DFT-r2SCAN gives PdIr<sub>3</sub>La<sub>2</sub>As<sub>4</sub> (P-4m2) an average volume of lanthanum atoms by Bader partitioning of 20.6 Å^3, an average volume of iridium atoms by Bader partitioning of 20.9 Å^3, an average volume of palladium atoms by Bader partitioning of 18.0 Å^3 and an average volume of arsenic atoms by Bader partitioning of 17.1 Å^3.
DFT-r2SCAN gives ZnTa<sub>4</sub>Si (I422) an average volume of tantalum atoms by Bader partitioning of 16.5 Å^3, an average volume of zinc atoms by Bader partitioning of 14.4 Å^3 and an average volume of silicon atoms by Bader partitioning of 16.9 Å^3.
DFT-r2SCAN predicts that Hf2ZrRu3 (P-3m1) has an average volume of hafnium atoms by Bader partitioning of 13.0 Å^3, an average volume of zirconium atoms by Bader partitioning of 12.7 Å^3 and an average volume of ruthenium atoms by Bader partitioning of 21.1 Å^3.
DFT-r2SCAN predicts that Ga<sub>3</sub>Ru<sub>2</sub>Li (Cmmm) has an average volume of lithium atoms by Bader partitioning of 3.2 Å^3, an average volume of ruthenium atoms by Bader partitioning of 18.1 Å^3 and an average volume of gallium atoms by Bader partitioning of 14.2 Å^3.
r²SCAN+U+rVV10 gives Rb3PbCr2Br9 (Cm) an average volume of rubidium atoms by Bader partitioning of 30.7 Å^3, an average volume of lead atoms by Bader partitioning of 23.9 Å^3, an average volume of chromium atoms by Bader partitioning of 12.4 Å^3 and an average volume of bromine atoms by Bader partitioning of 38.4 Å^3.
r²SCAN+rVV10 gives C<sub>28</sub>H<sub>22</sub>N<sub>4</sub> (P-1) an average volume of carbon atoms by Bader partitioning of 10.2 Å^3, an average volume of hydrogen atoms by Bader partitioning of 6.3 Å^3 and an average volume of nitrogen atoms by Bader partitioning of 12.6 Å^3.
DFT-r2SCAN predicts that BeAsH (Pmc2<sub>1</sub>) has an average volume of beryllium atoms by Bader partitioning of 2.3 Å^3, an average volume of arsenic atoms by Bader partitioning of 27.3 Å^3 and an average volume of hydrogen atoms by Bader partitioning of 9.3 Å^3.
r²SCAN+rVV10 predicts that C<sub>8</sub>H<sub>24</sub>AsInSi<sub>2</sub> (P-1) has an average volume of indium atoms by Bader partitioning of 21.9 Å^3, an average volume of silicon atoms by Bader partitioning of 5.8 Å^3, an average volume of carbon atoms by Bader partitioning of 14.3 Å^3, an average volume of arsenic atoms by Bader partitioning of 33.5 Å^3 and an average volume of hydrogen atoms by Bader partitioning of 7.3 Å^3.
DFT-r2SCAN gives Ca3GaAs3 (Pnma) an average volume of calcium atoms by Bader partitioning of 14.5 Å^3, an average volume of gallium atoms by Bader partitioning of 16.8 Å^3 and an average volume of arsenic atoms by Bader partitioning of 37.2 Å^3.
DFT-r2SCAN predicts that CaY2 (Cmcm) has an average volume of calcium atoms by Bader partitioning of 20.9 Å^3 and an average volume of yttrium atoms by Bader partitioning of 43.6 Å^3.
DFT-r2SCAN predicts that CdLa<sub>5</sub>Si<sub>2</sub> (I4/mcm) has an average volume of lanthanum atoms by Bader partitioning of 28.6 Å^3, an average volume of cadmium atoms by Bader partitioning of 41.5 Å^3 and an average volume of silicon atoms by Bader partitioning of 29.7 Å^3.
DFT-r2SCAN gives Al<sub>2</sub>Pd<sub>3</sub>Mg<sub>2</sub> (R-3m) an average volume of magnesium atoms by Bader partitioning of 5.6 Å^3, an average volume of palladium atoms by Bader partitioning of 27.7 Å^3 and an average volume of aluminum atoms by Bader partitioning of 9.9 Å^3.
DFT-r2SCAN gives La4COS2 (P2/m) an average volume of lanthanum atoms by Bader partitioning of 21.9 Å^3, an average volume of carbon atoms by Bader partitioning of 20.4 Å^3, an average volume of oxygen atoms by Bader partitioning of 15.7 Å^3 and an average volume of sulfur atoms by Bader partitioning of 27.2 Å^3.
DFT-r2SCAN predicts that HfAgGe<sub>2</sub>O<sub>7</sub> (C2) has an average volume of silver atoms by Bader partitioning of 16.5 Å^3, an average volume of hafnium atoms by Bader partitioning of 10.1 Å^3, an average volume of germanium atoms by Bader partitioning of 7.6 Å^3 and an average volume of oxygen atoms by Bader partitioning of 14.8 Å^3.
r²SCAN+rVV10 gives RbSn2Br5 (I4/mcm) an average volume of rubidium atoms by Bader partitioning of 27.3 Å^3, an average volume of tin atoms by Bader partitioning of 23.4 Å^3 and an average volume of bromine atoms by Bader partitioning of 36.2 Å^3.
r²SCAN+U predicts that V<sub>3</sub>MnLi<sub>4</sub>O<sub>8</sub> (C2/m) has an average volume of lithium atoms by Bader partitioning of 2.9 Å^3, an average volume of manganese atoms by Bader partitioning of 7.6 Å^3, an average volume of vanadium atoms by Bader partitioning of 7.7 Å^3 and an average volume of oxygen atoms by Bader partitioning of 12.7 Å^3.
r²SCAN+U+rVV10 predicts that Co9FeO20 (P-1) has an average volume of cobalt atoms by Bader partitioning of 6.7 Å^3, an average volume of iron atoms by Bader partitioning of 6.8 Å^3 and an average volume of oxygen atoms by Bader partitioning of 11.6 Å^3.
DFT-r2SCAN predicts that In<sub>3</sub>Ir<sub>2</sub>Ba<sub>2</sub> (C2/m) has an average volume of barium atoms by Bader partitioning of 27.7 Å^3, an average volume of iridium atoms by Bader partitioning of 28.1 Å^3 and an average volume of indium atoms by Bader partitioning of 24.1 Å^3.
DFT-r2SCAN predicts that ScZn2Si2 (C2/m) has an average volume of scandium atoms by Bader partitioning of 11.9 Å^3, an average volume of zinc atoms by Bader partitioning of 14.9 Å^3 and an average volume of silicon atoms by Bader partitioning of 21.2 Å^3.
DFT-r2SCAN predicts that TiP2 (P4/nmm) has an average volume of titanium atoms by Bader partitioning of 9.1 Å^3 and an average volume of phosphorus atoms by Bader partitioning of 16.9 Å^3.
DFT-r2SCAN gives Rh<sub>3</sub>ScSb<sub>2</sub> (C2/m) an average volume of scandium atoms by Bader partitioning of 11.9 Å^3, an average volume of rhodium atoms by Bader partitioning of 19.1 Å^3 and an average volume of antimony atoms by Bader partitioning of 20.6 Å^3.
DFT-r2SCAN gives GaPdMg<sub>6</sub>Ba<sub>2</sub> (R-3m) an average volume of barium atoms by Bader partitioning of 34.1 Å^3, an average volume of magnesium atoms by Bader partitioning of 14.2 Å^3, an average volume of palladium atoms by Bader partitioning of 64.8 Å^3 and an average volume of gallium atoms by Bader partitioning of 63.9 Å^3.
DFT-r2SCAN gives Ni<sub>6</sub>FeW<sub>2</sub> (C2/m) an average volume of tungsten atoms by Bader partitioning of 13.7 Å^3, an average volume of iron atoms by Bader partitioning of 10.5 Å^3 and an average volume of nickel atoms by Bader partitioning of 11.2 Å^3.
DFT-r2SCAN gives NdGeSi (Imma) an average volume of neodymium atoms by Bader partitioning of 20.6 Å^3, an average volume of germanium atoms by Bader partitioning of 23.6 Å^3 and an average volume of silicon atoms by Bader partitioning of 21.3 Å^3.